First-principles data

With r2SCAN, we obtain for Cd2 O6 Rb2 Te1 (C2/m) an electrons per atom (filled shells, Te 5p) of 1.3, a band centre from the valence band top (filled shells, Te 5p) of -4.69 eV, an electrons per atom (filled shells, O 2p) of 5.2 and a band centre from the valence band top (filled shells, O 2p) of -2.11 eV. With r2SCAN+rVV10, we obtain for Gd1 O4 Rb5 (Pmmn) an electrons per atom (filled shells, O 2p) of 5.2 and a band centre from the valence band top (filled shells, O 2p) of -0.72 eV.